Calculations on V_{Cu}× (next to 8 Cu and 2 W) in WCu4 [No. 6] (30-atom cell, Cu-rich) with vdW-DF-cx (remark: doubtful: it includes the strain energy of another functional's geometry) yield an E_form of 0.5 eV.
With HSE, we obtain for a neutral B vacancy in TaRu3B [Pm-3m] (35-atom cell, from the pure elements) (remark: doubtful: it includes the strain energy of another functional's geometry) an E_form of 0.4 eV.
With SCAN+rVV10, we obtain for a neutral Te vacancy (site 2 of 2) in Pt5S5Se3Te2 [P3m1] (45-atom cell, from the pure elements) (remark: doubtful: it includes the strain energy of another functional's geometry) an E_form of 1.7 eV.
With GGA-PBEsol, we obtain for Ge_{P}× in BeGePAs [No. 24] (64-atom cell, from the pure elements) (remark: doubtful) an E_form of 1.3 eV.
With MS-PBEl, we obtain for Hf_{Cr}× (site 1 of 3) in CrHfCN [No. 156] (48-atom cell, from the pure elements) (remark: doubtful: it includes the strain energy of another functional's geometry) an E_form of -2.3 eV.
With r2SCAN+rVV10, we obtain for V_{N}× (site 5 of 7) in Sc4InAl2N7 [No. 8] (42-atom cell, from the pure elements) an E_form of 3.9 eV.
Calculations on V_{Cl}× in elpasolite Cs2NaSbCl6 (40-atom cell, from the pure elements) with DFT-LDA (remark: doubtful: it includes the strain energy of another functional's geometry) yield an E_form of 3.3 eV.
With r2SCAN+rVV10+SOC, we obtain for a neutral Cu interstitial in Pb4SSe3 [Pmm2] (32-atom cell, from the pure elements) (remark: doubtful: it includes the strain energy of another functional's geometry) an E_form of 1.0 eV.
With r²SCAN, we obtain for V_{Zn}× (next to 8 Pd and 4 Zn) in FePd6Zn5 [No. 12] (24-atom cell, from the pure elements) an E_form of 1.6 eV.
Calculations on N_{i}× in Ag7Al [No. 2] (24-atom cell, Ag-rich) with HSE (remark: doubtful: it includes the strain energy of another functional's geometry) yield an E_form of 2.3 eV.
With HSE, we obtain for a neutral Pd vacancy in MoPd4 [I4/m] (30-atom cell, Pd-rich) (remark: doubtful: it includes the strain energy of another functional's geometry) an E_form of 2.0 eV.
Calculations on V_{Sr}× in Sr3BiO6 [No. 148] (40-atom cell, from the pure elements) with HSE (remark: doubtful: it includes the strain energy of another functional's geometry) yield an E_form of 11.0 eV.
Calculations on a neutral N-on-C antisite in Mg2Zr4CN [P-3m1] (32-atom cell, from the pure elements) with TM (remark: doubtful: it includes the strain energy of another functional's geometry) yield an E_form of -1.9 eV.
With PET-OMAD-S (machine-learned potential), we obtain for As_{In}× (site 3 of 3) in In7AlAs8 [No. 119] (32-atom cell, from the pure elements) an E_form of 1.5 eV.
With r²SCAN, we obtain for V_{Te}× (5-fold site) in YTe2 [No. 129] (24-atom cell, Y-rich) an E_form of 1.4 eV.
With SevenNet-0 (machine-learned potential), we obtain for a neutral H interstitial in HfSnGe2O8 [Imm2] (36-atom cell, from the pure elements) an E_form of 0.2 eV.
With HSE, we obtain for Pd_{Ni}× (4-fold site) in La2PdNi3As4 [No. 115] (30-atom cell, from the pure elements) (remark: doubtful: it includes the strain energy of another functional's geometry) an E_form of -0.8 eV.
With GAM, we obtain for V_{Ge}× in TlGeI3 [No. 62] (40-atom cell, from the pure elements) (remark: doubtful: it includes the strain energy of another functional's geometry) an E_form of 1.7 eV.
Calculations on Ca_{Sr}× in SrCaZn2As3 [No. 2] (28-atom cell, from the pure elements) with r2SCAN+SOC (remark: doubtful: it includes the strain energy of another functional's geometry) yield an E_form of 0.2 eV.
Calculations on V_{Pt}× (next to 4 Cu and 8 Pt) in Pt6CuIn [No. 123] (32-atom cell, from the pure elements) with OFR2 (remark: doubtful: it includes the strain energy of another functional's geometry) yield an E_form of 1.7 eV.
With HSE, we obtain for O_{i}× in Ti2WCu [No. 123] (32-atom cell, from the pure elements) (remark: doubtful: it includes the strain energy of another functional's geometry) an E_form of -3.6 eV.
With r²SCAN, we obtain for V_{Ag}× in AgAu3Cu2Sn2 [No. 6] (32-atom cell, from the pure elements) an E_form of 0.2 eV.
With GGA-PBEsol, we obtain for B_{i}× in dicobalt germanide [No. 129] (24-atom cell, Co-rich) an E_form of 0.4 eV.
With PET-OMAD-S (machine-learned potential), we obtain for a neutral Mo vacancy (next to 6 C) in NbMo3C2N2 [P-6m2] (32-atom cell, from the pure elements) an E_form of 5.3 eV.